ωB97M-V/SMD//B3LYP-D4 gives the aqueous reaction HF + H6O9Si3 (SMILES O[Si]1(O)O[Si](O)(O)O[Si](O)(O)O1) → Si(OH)3(OSi(OH)2(OSiF(OH)2)) (1 molar in pure water, molecules treated as undissociated, explicit solvent omitted) (remark: checked against only a few measurements; the continuum hydrates HF too weakly) a reaction free energy at 25 °C of -16.0 kJ/mol and an electronic reaction energy ΔE of -52.6 kJ/mol.

ωB97M-V/SMD//B3LYP-D4 gives the reaction SiF3(NHSiH3) + H2O → SiH3(NH2) + SiF3(OH) in aqueous solution (1 molar in pure water, molecules treated as undissociated, explicit solvent omitted) (remark: checked against only a few measurements) a reaction free energy at 25 °C of -30.4 kJ/mol and an electronic reaction energy ΔE of -14.7 kJ/mol.